First-principles data

Within r2SCAN + SOC, CsK₃Cu₂As₂ (Pm) is found to have a VB spin splitting of 0.00 meV, a CB spin splitting of 0.00 meV and a conduction band spin splitting parameter αc of 0.11 eV Å.